Simulation summary

Within r²SCAN, the 99Ru Mössbauer resonance in tetragonal MgNi2RuC (magnesium nickel ruthenium carbide) [#123] is found to have an isomeric shift of ruthenium referred to Ru metal of -0.38 mm/s, an electric quadrupole interaction parameter eQV_zz for ruthenium of -0.51 mm/s, a main component Vzz of the EFG tensor at Ru of -6.60 ×10²¹ V/m² and a η of the EFG at Ru of 0.00.
cubic intermetallic NbCo5 [#216] was studied in r²SCAN, where its elastic tensor component C11 equals 292 GPa, its elastic tensor component C12 equals 162 GPa and its elastic tensor component C44 equals 66.9 GPa.
Within r²SCAN+U, triclinic Cu2MnTi3(PO4)6 [#1] is found to have a mean Bader atomic volume of copper of 12.3 Å3, a mean Bader atomic volume of manganese of 7.7 Å3, a mean Bader atomic volume of titanium of 6.7 Å3, a mean Bader atomic volume of phosphorus of 2.8 Å3 and a mean Bader atomic volume of oxygen of 15.2 Å3.
Within r²SCAN, monoclinic intermetallic La2Co2Al [#15] is found to have a ΔHf of -0.13 eV per atom.
Within r²SCAN, rhombohedral Li7NpSe6 (lithium neptunium selenide) [#146] is found to have a ΔHf of -1.37 eV per atom.
Within r²SCAN + SOC, GaAl(BO3)2 [R-3] is found to have a valence-band spin splitting of 0.00 meV, a valence-band spin-splitting coefficient α of 0.00 eV Å, a conduction-band spin splitting of 0.00 meV and a spin-splitting strength α in the conduction band of 0.00 eV Å.
Within r²SCAN, rhombohedral intermetallic Sc4RhPt2 [#166] is found to have a scandium 3d density of states at the Fermi energy per eV per scandium atom of 0.35, a rhodium 4d density of states at the Fermi energy per eV per rhodium atom of 0.084 and a platinum 5d density of states at the Fermi energy per eV per platinum atom of 0.050.
Within r²SCAN+rVV10, KTlIn2Te4 [I422] is found to have an energy above hull (E_hull) of 0.0 meV/atom, a cohesive energy per atom of 3.01 eV per atom, a ρ of 6.17 g/cm³ and a SOC-corrected formation energy of -0.662 eV per atom.